Relaxed structures from a DFT study of Mg on Al's site at the As core of the 90° Shockley partial in AlAs (F-43m)

They can include metastable forms and reference structures, such as a clean host or a free molecule. Learned potentials proposed many of the starting structures, and made any amorphous part.

The defect in the dipole's cell (Al287As288Mg, charge -2, net moment 1 μB), relaxed in r2SCAN:
576
Lattice="19.6482 -19.728 0.0167 22.0094 19.728 -0.0284 0 0 16.0645" pbc="T T T"
As 20.436 -16.854 0.026
Al 22.732 -16.023 0.023
As 15.671 -13.569 0.018
As 22.634 -13.56 0.012
Al 17.996 -12.744 0.017
As 10.989 -10.257 0.028
As 17.975 -10.275 0.011
Al 20.298 -9.453 0.006
As 20.341 -6.989 0.004
Al 29.552 -6.2 0.01
Al 8.612 -6.121 0.022
Al 15.717 -6.148 0.001
As 36.293 -3.817 0.013
As 8.52 -3.665 0.024
As 29.633 -3.737 -0.001
Al 3.82 -2.863 0.024
Al 18.21 -2.87 -0.003
As 38.297 -0.438 -0.012
Al 1.13 0.418 0.048
Al 7.935 0.404 0.043
As 35.445 2.801 0.005
As 21.195 2.876 -0.011
Al 37.769 3.686 -0.003
Al 16.689 3.758 -0.006
As 16.755 6.199 0
As 23.637 6.174 -0.005
As 30.637 6.16 0.045
Al 19.052 7.002 -0.003
Al 25.97 6.989 -0.001
Al 32.986 6.977 0.006
As 19.068 9.452 0.006
As 26.001 9.455 0.001
Al 14.459 10.221 0.017
Al 21.369 10.282 -0.001
Al 28.327 10.288 0.012
As 21.327 12.738 0.003
As 28.299 12.753 -0.001
Al 16.728 13.476 0.006
Al 23.633 13.566 -0.002
As 23.521 16.024 -0.004
Al 18.891 16.827 -0.002
As 3.462 -0.415 0.092
Al 30.637 3.678 0.053
As 14.433 12.661 0.057
Al 31.963 -2.994 0.23
Al 13.977 0.615 0.249
As 32.54 -0.627 0.822
Al 11.653 0.606 1.361
As 34.816 -0.64 1.821
As 12.26 -3.575 1.861
As 28.843 -0.467 1.897
Al 24.379 0.426 1.915
As 10.969 2.931 1.921
As 16.968 -16.849 2.028
Al 19.279 -16.02 2.031
As 19.17 -13.56 2.023
As 26.065 -13.525 1.992
Al 14.469 -12.771 2.025
Al 21.481 -12.739 2.018
As 14.473 -10.283 2.018
As 21.451 -10.278 2.012
As 28.337 -10.278 1.992
Al 16.809 -9.453 2.02
Al 30.653 -9.524 2.002
Al 9.829 -9.395 2.039
Al 23.758 -9.448 2.008
As 30.646 -7.094 2.005
As 16.855 -6.981 2.021
As 23.791 -6.991 2.003
As 9.842 -6.901 2.028
Al 19.193 -6.162 2.012
Al 26.103 -6.18 1.996
Al 12.193 -6.059 1.957
As 5.037 -3.668 2.039
As 19.331 -3.698 2.014
As 26.201 -3.719 1.984
Al 35.168 -3.068 2.043
Al 21.672 -2.86 1.994
Al 28.514 -2.926 1.987
Al 14.702 -2.817 1.986
As 22.023 -0.41 1.977
Al 17.544 0.409 2.028
Al 39.33 0.424 2.009
As 4.229 2.87 2.01
As 17.768 2.87 2.002
As 24.695 2.878 1.981
Al 34.183 3.562 2.017
Al 20.071 3.705 2.003
Al 27.067 3.675 1.983
Al 6.49 3.756 1.968
Al 13.235 3.794 1.968
As 34.143 6.073 2.005
As 13.297 6.228 2.001
As 20.179 6.164 2.007
As 27.141 6.151 2.003
Al 8.714 7.011 1.955
Al 15.605 6.988 2.009
Al 22.489 6.999 2.005
As 15.613 9.429 2.025
As 22.523 9.461 2.01
As 29.51 9.47 2.026
Al 17.909 10.251 2.018
Al 24.841 10.29 2.01
As 17.87 12.699 2.028
As 24.813 12.754 2.01
Al 20.157 13.546 2.013
Al 27.132 13.597 2.012
As 20.044 16.002 2.01
Al 22.327 16.848 2.002
As 22.005 19.303 2.01
Al 32.947 -6.328 2.117
Al 7.362 -2.79 2.068
As 15.271 -0.422 2.062
Al 4.659 0.425 2.072
As 31.743 2.789 2.117
Al 29.481 6.986 2.05
As 7.037 -0.341 2.187
As 32.91 -3.91 2.251
Al 31.087 0.391 2.444
As 11.797 -0.388 3.676
Al 11.204 -2.759 3.931
Al 27.713 0.405 3.871
Al 35.743 0.391 3.948
As 20.439 -16.853 4.037
Al 22.739 -16.025 4.036
As 15.671 -13.572 4.031
As 22.627 -13.568 4.026
Al 17.996 -12.747 4.029
Al 24.926 -12.743 4.016
As 10.99 -10.277 4.038
As 17.977 -10.281 4.023
As 24.884 -10.292 4.014
Al 20.298 -9.459 4.019
Al 27.188 -9.494 4.004
Al 13.314 -9.406 4.019
As 27.185 -7.056 4.006
As 20.342 -6.997 4.015
As 13.337 -6.912 3.997
Al 29.503 -6.337 4.011
Al 22.659 -6.163 4.008
Al 15.697 -6.125 4.027
Al 8.686 -6.006 4.041
As 29.489 -3.921 3.984
As 15.802 -3.657 4.035
As 22.785 -3.704 3.999
As 8.719 -3.489 4.046
Al 3.795 -2.87 4.036
Al 18.186 -2.854 4.018
Al 25.106 -2.877 3.988
As 3.452 -0.418 4.03
As 25.401 -0.422 3.959
As 38.13 -0.43 3.96
Al 1.128 0.42 4.023
Al 14.093 0.391 4.036
Al 20.918 0.42 4.016
As 28.212 2.837 4.016
As 35.444 2.845 4.015
As 14.325 2.863 3.962
As 21.21 2.874 4.005
As 7.565 3.014 4.002
Al 16.622 3.687 4.002
Al 23.541 3.708 3.994
Al 37.781 3.688 4.002
Al 9.866 3.784 3.951
As 16.722 6.146 4.016
As 9.858 6.228 3.958
As 23.65 6.173 4.006
Al 12.156 7.014 4.004
Al 19.025 6.973 4.014
Al 25.981 6.999 4.009
Al 32.99 6.953 4.021
As 12.15 9.448 4.011
As 19.054 9.428 4.023
As 26.024 9.474 4.013
Al 14.468 10.2 4.045
Al 21.355 10.269 4.018
Al 28.353 10.33 4.026
As 21.316 12.728 4.021
As 28.361 12.816 4.015
Al 16.723 13.497 4.047
Al 23.621 13.559 4.015
As 23.503 16.016 4.011
Al 18.879 16.845 4.011
As 36.284 -3.781 4.085
As 18.576 -0.411 4.074
Al 30.626 3.631 4.122
As 30.642 6.119 4.071
As 14.452 12.627 4.091
Al 31.709 -3.049 4.228
Al 8.055 0.616 4.278
As 31.163 -0.631 4.727
Al 10.374 0.605 5.385
As 28.871 -0.63 5.758
As 10.982 2.938 5.938
As 16.951 -16.856 6.043
Al 19.268 -16.031 6.044
As 19.16 -13.568 6.04
As 26.062 -13.525 6.038
Al 14.505 -12.733 6.041
Al 21.473 -12.749 6.035
As 14.488 -10.257 6.024
As 21.439 -10.288 6.03
As 28.337 -10.28 6.013
Al 23.746 -9.461 6.02
Al 30.648 -9.504 6.036
Al 9.831 -9.407 6.047
Al 16.822 -9.445 6.03
As 30.637 -7.071 6.043
As 16.867 -6.981 6.022
As 23.77 -7.008 6.019
As 9.842 -6.911 6.044
Al 19.201 -6.164 6.022
Al 26.081 -6.216 6.016
Al 12.19 -6.063 6.026
As 26.148 -3.766 6.005
As 5.012 -3.696 6.033
As 19.338 -3.705 6.015
As 12.251 -3.574 6.025
Al 28.463 -3.049 5.988
Al 21.677 -2.868 6.011
Al 7.325 -2.806 6.036
As 34.789 -0.464 5.992
As 22.031 -0.421 6.015
Al 24.35 0.436 5.986
Al 39.293 0.412 5.979
As 4.216 2.876 6.033
As 17.744 2.864 6.015
As 24.679 2.886 6.008
Al 13.269 3.727 5.979
Al 20.061 3.691 6.009
Al 27.039 3.698 6.006
Al 6.488 3.754 6.034
As 13.292 6.178 5.999
As 20.173 6.153 6.018
As 27.134 6.167 6.021
As 34.192 6.151 6.031
Al 8.716 7.005 5.978
Al 15.596 6.971 6.028
Al 22.486 6.987 6.014
As 22.519 9.449 6.021
As 29.509 9.467 6.036
Al 17.907 10.244 6.033
Al 24.836 10.277 6.02
As 17.874 12.692 6.047
As 24.803 12.739 6.018
Al 20.156 13.556 6.027
Al 27.119 13.578 6.015
As 20.04 16.016 6.023
Al 22.326 16.857 6.017
As 22.009 19.316 5.996
Al 32.939 -6.293 6.1
Al 35.103 -2.924 6.063
Al 14.664 -2.795 6.062
As 6.758 -0.407 6.107
Al 4.485 0.415 6.072
Al 17.377 0.417 6.067
As 31.931 2.84 6.138
Al 34.271 3.676 6.061
Al 29.479 6.984 6.061
As 15.611 9.414 6.053
As 32.889 -3.863 6.173
As 14.992 -0.349 6.184
Al 32.512 0.434 6.438
As 10.227 -0.404 7.683
Al 10.84 -2.784 7.939
As 25.541 -0.42 7.934
Al 27.933 0.409 7.889
As 22.628 -13.565 8.044
Al 24.917 -12.706 8.033
As 17.974 -10.275 8.044
As 24.89 -10.259 8.03
Al 20.296 -9.454 8.039
Al 27.201 -9.466 8.021
Al 13.322 -9.433 8.038
As 13.367 -6.957 8.012
As 20.337 -6.991 8.036
As 27.212 -7.019 8.027
Al 15.716 -6.151 8.033
Al 22.657 -6.163 8.03
Al 29.521 -6.238 8.047
As 29.56 -3.792 8.033
As 15.851 -3.694 8.027
As 22.788 -3.7 8.024
Al 18.212 -2.872 8.029
Al 25.113 -2.866 8.012
As 18.58 -0.429 8.02
As 38.244 -0.429 8.007
Al 20.899 0.42 8.005
Al 35.895 0.353 8.034
As 7.629 2.879 8.015
As 21.196 2.873 8.02
As 28.243 2.854 7.988
As 14.405 3.014 8.014
Al 23.527 3.71 8.015
Al 37.779 3.69 8.038
Al 9.884 3.768 7.952
Al 16.689 3.756 8.028
As 9.855 6.211 7.981
As 16.756 6.197 8.037
As 23.636 6.171 8.025
Al 12.162 6.985 8.007
Al 19.053 7 8.029
Al 25.968 6.988 8.03
Al 32.991 6.958 8.048
As 12.156 9.422 8.016
As 19.07 9.449 8.038
As 26 9.454 8.031
Al 21.369 10.283 8.03
Al 28.325 10.29 8.04
As 21.327 12.74 8.032
As 28.299 12.754 8.029
Al 16.708 13.516 8.042
Al 23.632 13.568 8.027
As 23.52 16.026 8.02
Al 18.867 16.84 8.029
As 20.43 -16.855 8.054
Al 22.727 -16.027 8.053
As 15.673 -13.567 8.053
Al 17.997 -12.742 8.051
As 10.989 -10.272 8.06
Al 8.612 -6.122 8.053
As 36.255 -3.767 8.058
As 8.521 -3.666 8.056
Al 3.818 -2.861 8.051
As 3.452 -0.414 8.112
Al 1.116 0.416 8.056
Al 7.936 0.404 8.074
As 35.462 2.818 8.059
Al 30.648 3.62 8.117
As 30.649 6.115 8.063
Al 14.457 10.228 8.056
As 14.425 12.67 8.1
Al 31.855 -3.001 8.212
Al 13.978 0.615 8.282
As 32.249 -0.634 8.584
Al 11.654 0.607 9.393
As 12.261 -3.575 9.893
As 26.065 -13.525 10.024
As 21.448 -10.281 10.045
As 28.339 -10.277 10.025
Al 23.754 -9.452 10.042
Al 30.656 -9.517 10.037
As 30.649 -7.088 10.039
As 23.783 -6.996 10.038
Al 19.192 -6.163 10.046
Al 26.093 -6.187 10.033
Al 12.193 -6.06 9.988
As 19.33 -3.7 10.048
As 26.183 -3.728 10.025
Al 21.671 -2.862 10.031
Al 28.492 -2.932 10.035
Al 14.704 -2.817 10.017
As 28.776 -0.474 9.959
As 34.777 -0.523 9.995
As 22.016 -0.412 10.011
Al 24.37 0.424 9.954
Al 39.342 0.42 10.019
As 4.226 2.87 10.04
As 10.969 2.932 9.954
As 17.769 2.867 10.035
As 24.692 2.876 10.012
Al 20.072 3.703 10.034
Al 27.064 3.676 10.02
Al 6.488 3.755 9.999
Al 13.235 3.796 10.001
As 34.145 6.061 10.049
As 13.296 6.23 10.034
As 20.181 6.161 10.037
As 27.141 6.152 10.03
Al 8.715 7.012 9.988
Al 15.604 6.992 10.043
Al 22.49 6.998 10.036
As 22.524 9.46 10.04
As 29.511 9.468 10.045
Al 17.908 10.256 10.043
Al 24.841 10.291 10.04
As 17.869 12.703 10.044
As 24.813 12.755 10.039
Al 20.156 13.551 10.039
Al 27.132 13.599 10.041
As 20.043 16.005 10.029
Al 22.326 16.848 10.025
As 22.016 19.303 10.023
As 16.968 -16.851 10.066
Al 19.276 -16.023 10.064
As 19.171 -13.562 10.055
Al 14.468 -12.775 10.065
Al 21.48 -12.741 10.051
As 14.473 -10.285 10.052
Al 16.808 -9.454 10.054
Al 9.83 -9.396 10.069
As 16.855 -6.982 10.055
As 9.843 -6.902 10.059
Al 32.934 -6.262 10.143
As 5.035 -3.666 10.067
Al 35.146 -2.926 10.084
Al 7.36 -2.789 10.098
As 15.272 -0.423 10.093
Al 4.652 0.425 10.096
Al 17.547 0.407 10.06
Al 34.192 3.541 10.08
Al 29.483 6.983 10.063
As 15.611 9.435 10.06
As 32.892 -3.834 10.245
As 7.032 -0.34 10.216
As 31.752 2.758 10.165
Al 31.048 0.355 10.42
As 11.796 -0.388 11.708
Al 27.686 0.416 11.926
Al 24.926 -12.744 12.048
As 24.884 -10.292 12.047
Al 27.189 -9.493 12.036
As 27.186 -7.057 12.039
As 20.342 -6.996 12.049
As 13.338 -6.909 12.029
Al 29.503 -6.331 12.043
Al 22.659 -6.163 12.044
As 29.502 -3.922 12.019
As 22.785 -3.704 12.039
Al 25.106 -2.877 12.032
Al 11.203 -2.759 11.963
As 25.381 -0.421 12.003
As 38.258 -0.424 12.02
Al 1.131 0.419 12.047
Al 35.89 0.37 11.986
As 28.208 2.847 12.046
As 14.325 2.863 11.994
As 21.21 2.874 12.038
As 7.565 3.015 12.034
Al 16.623 3.687 12.034
Al 23.542 3.708 12.026
Al 37.775 3.689 12.044
Al 9.866 3.786 11.983
As 16.723 6.145 12.047
As 9.859 6.231 11.991
As 23.652 6.174 12.037
Al 12.157 7.019 12.037
Al 19.027 6.973 12.043
Al 25.983 7.001 12.038
As 19.055 9.428 12.047
As 12.152 9.453 12.044
As 26.024 9.476 12.043
Al 21.356 10.27 12.047
As 21.317 12.728 12.047
As 28.361 12.816 12.044
Al 23.621 13.56 12.044
As 23.502 16.016 12.037
Al 18.894 16.848 12.039
As 20.438 -16.854 12.07
Al 22.738 -16.027 12.068
As 15.679 -13.569 12.066
As 22.628 -13.569 12.058
Al 18 -12.744 12.062
As 10.991 -10.268 12.069
As 17.98 -10.279 12.057
Al 20.3 -9.457 12.053
Al 13.315 -9.401 12.051
Al 15.698 -6.123 12.06
Al 8.685 -6.004 12.071
As 36.3 -3.787 12.068
As 15.803 -3.656 12.068
As 8.717 -3.488 12.076
Al 3.794 -2.87 12.066
Al 18.186 -2.853 12.052
As 3.454 -0.418 12.058
As 18.576 -0.412 12.108
Al 14.093 0.391 12.068
Al 20.918 0.42 12.052
As 35.457 2.83 12.079
Al 30.622 3.665 12.149
As 30.634 6.147 12.083
Al 32.988 6.963 12.052
Al 14.463 10.227 12.072
Al 28.354 10.329 12.051
As 14.445 12.66 12.11
Al 16.727 13.505 12.059
Al 31.712 -2.999 12.247
Al 8.05 0.616 12.308
As 31.232 -0.602 12.734
Al 10.371 0.604 13.416
As 28.916 -0.618 13.761
As 28.342 -10.274 14.046
Al 26.092 -6.208 14.049
As 26.174 -3.758 14.043
As 19.338 -3.703 14.05
Al 28.491 -3.024 14.013
Al 21.677 -2.866 14.048
As 34.918 -0.543 13.975
Al 24.346 0.439 14.029
Al 39.365 0.415 14.029
As 10.981 2.938 13.969
As 17.745 2.865 14.047
As 24.677 2.889 14.042
Al 13.268 3.727 14.011
Al 20.062 3.693 14.041
Al 27.037 3.706 14.033
As 13.292 6.178 14.03
As 20.174 6.155 14.05
Al 8.717 7.009 14.011
Al 22.487 6.988 14.045
Al 27.12 13.576 14.047
As 22.061 19.314 14.047
As 16.96 -16.858 14.082
Al 19.272 -16.029 14.08
As 19.165 -13.566 14.073
As 26.064 -13.523 14.071
Al 14.51 -12.719 14.07
Al 21.477 -12.746 14.068
As 21.444 -10.284 14.063
As 14.494 -10.246 14.056
Al 23.752 -9.457 14.053
Al 30.652 -9.493 14.069
Al 9.83 -9.399 14.077
Al 16.826 -9.439 14.063
As 30.649 -7.059 14.073
As 16.869 -6.976 14.055
As 23.779 -7.002 14.053
As 9.842 -6.905 14.075
Al 32.947 -6.259 14.131
Al 19.203 -6.161 14.056
Al 12.19 -6.059 14.057
As 5.01 -3.697 14.066
As 12.251 -3.571 14.057
Al 35.175 -2.952 14.069
Al 7.323 -2.806 14.068
Al 14.664 -2.794 14.094
As 6.755 -0.407 14.14
As 22.028 -0.418 14.054
Al 4.481 0.414 14.106
Al 17.377 0.418 14.1
As 4.216 2.876 14.066
As 31.879 2.954 14.149
Al 34.232 3.704 14.077
Al 6.488 3.756 14.067
As 27.133 6.174 14.053
As 34.2 6.179 14.063
Al 15.594 6.975 14.055
Al 29.478 6.997 14.085
As 15.61 9.419 14.074
As 22.519 9.451 14.053
As 29.508 9.478 14.066
Al 17.91 10.239 14.058
Al 24.837 10.278 14.052
As 17.88 12.684 14.061
As 24.802 12.74 14.05
Al 20.161 13.55 14.057
As 20.052 16.007 14.051
Al 22.336 16.853 14.051
As 32.922 -3.825 14.199
As 14.992 -0.348 14.216
Mg 32.65 0.531 14.539
As 10.226 -0.404 15.714
Al 35.967 0.343 15.941
Al 27.965 0.416 15.885
As 13.367 -6.951 16.045
Al 25.124 -2.858 16.039
Al 10.839 -2.784 15.971
As 25.564 -0.413 15.967
Al 20.896 0.424 16.041
As 7.628 2.879 16.047
As 28.244 2.866 16.017
As 14.405 3.013 16.045
Al 23.527 3.714 16.048
Al 9.883 3.767 15.984
As 9.855 6.21 16.013
Al 12.162 6.983 16.039
As 12.156 9.42 16.047
Al 24.923 -12.698 16.065
As 24.9 -10.248 16.063
Al 13.324 -9.426 16.069
Al 27.213 -9.45 16.053
As 27.239 -6.996 16.059
Al 22.662 -6.159 16.062
As 15.851 -3.691 16.059
As 22.797 -3.696 16.055
As 18.578 -0.427 16.055
